Calculated properties

WC predicts that PdNi2Al intermetallic (P4/mmm) (under an applied pressure of 5 GPa) has a calculated bandgap energy of 0.00 eV.
r2SCAN predicts that Ga3AlN2P2 (R3m) has a DOS near E_F (about ±0.2 eV) of 0.059 states/eV per atom.
PET-OMat-S+D3(BJ) (machine-learned potential) gives Hg2Ge2P3Sb (C2) (remark: without LO-TO splitting) a highest optical phonon frequency at Γ of 365 cm^-1.
PBEsol gives lutetium zinc indium oxide (LuZn3InO6) (R3m) a frequency of the lowest Γ-point optical mode (negative values denote imaginary frequencies) of 44.80 cm^-1.
optB86b-vdW gives Ba2PtAl2 (R-3m) a calculated bandgap energy of 0.00 eV.
HSE06 gives ScFeGa5 intermetallic (P4/mmm) (remark: without LO-TO splitting) a highest optical phonon frequency at Γ of 299 cm^-1.
SCAN gives TaN (Pm-3m) a DOS near E_F (about ±0.2 eV) of 0.688 states/eV per atom.
HSE12s predicts that Mg2Sc2Au3Zn (P-4m2) has an average volume per atom of 18.5 Å^3/atom.
optPBE-vdW predicts that WCuAl (Fmmm) has an average volume per atom of 14.7 Å^3/atom.
HSE06 gives potassium sodium thallium bromide (KNa2TlBr4) (P2/m) a formation energy of -1.59 eV atom⁻¹.
r2SCAN predicts that Pd2Tl3 (P-3m1) (-2.4% biaxial strain in the (10-10) plane, other dimensions held) has a DOS near E_F (about ±0.2 eV) of 0.265 states/eV per atom, a strain energy per atom of 15.22 meV atom⁻¹ and an average of the two in-plane principal stresses (tension taken as positive) of -4.973 GPa.
HSE06 gives Ti2Ge2O7 (C2/m) (in the Ti2Si2O7 lattice) (remark: doubtful) a calculated bandgap energy of 2.18 eV.
r2SCAN gives barium calcium zinc arsenide (BaCaZnAs2) (Cmc21) a calculated bandgap energy of 0.84 eV.
r²SCAN+D3(BJ) predicts that LaCu2Zn2 (I4/mmm) (+2% biaxial strain in the (110) plane) has a DOS near E_F (about ±0.2 eV) of 0.600 states/eV per atom, a strain energy per atom of 1.658 meV atom⁻¹ and an average of the two in-plane principal stresses (tension taken as positive) of 0.736 GPa.
PET-OMat-S (machine-learned potential) predicts that SnCdAgCuSe4 (I-4) has a formation energy of -0.36 eV atom⁻¹.
PBEsol predicts that Ca3Zn intermetallic (Pm-3m) has an average volume per atom of 31.0 Å^3/atom.
r2SCAN gives Ti3Mo2Co (P4/mmm) a DOS near E_F (about ±0.2 eV) of 1.016 states/eV per atom, a degree of spin polarisation around E_F of 5.51 % and a maximum local spin moment of 1.246 μB.
BEEF-vdW predicts that FeAu7 intermetallic (Fm-3m) (remark: not the ground state; without LO-TO splitting) has a highest optical phonon frequency at Γ of 141 cm^-1.
r2SCAN predicts that Sc2SiSe (P4/mmm) has an a-axis length of 3.872 angstrom, a lattice parameter c of 5.447 angstrom, a crystal density of 4.006 g/cm3 and a mean nearest-neighbour distance of 2.723 angstrom.
r2SCAN gives manganese zinc nitride (MnZn3N) (P4/mmm) an average volume per atom of 13.3 Å^3/atom.
LDA predicts that Ga2In2S2TeSe (Pm) has an average volume per atom of 23.7 Å^3/atom.
DD-RSH-CAM gives TeSbI (P3m1) a calculated bandgap energy of 1.23 eV. Experimentally, TeSbI (phase not stated) has an optical gap of 1.28 eV (in the basal plane, light polarised E perpendicular to c).
HSE06 predicts that Mg2CdO3 (P4/nmm) has a calculated minimum direct band gap of 3.018 eV.
HSE06 predicts that Mg2Hg2S3Se (R3m) has a frequency of the lowest Γ-point optical mode (negative values denote imaginary frequencies) of 22.72 cm^-1.